Calculated properties

Rh(100) with adsorbed Rh(CH₂CHCH₂)(CO)₂ / detailed balance with unit sticking on optB88-vdW//rev-vdW-DF2 (remark: the same calculation in rev-vdW-DF2 missed its lab check on binding energies) / log₁₀ of the desorption rate coefficient in s⁻¹ at 200 °C: -19.4 / log₁₀ of the desorption rate coefficient in s⁻¹ at 300 °C: -12.7 / log₁₀ of the desorption rate coefficient in s⁻¹ at 400 °C: -8.1
Ir(100) with adsorbed CH₃ / detailed balance with unit sticking on RPBE//rev-vdW-DF2 (remark: the same calculation in rev-vdW-DF2 missed its lab check on binding energies) / log₁₀ of the desorption rate coefficient in s⁻¹ at 200 °C: -1.0 / log₁₀ of the desorption rate coefficient in s⁻¹ at 300 °C: 2.0 / log₁₀ of the desorption rate coefficient in s⁻¹ at 400 °C: 4.2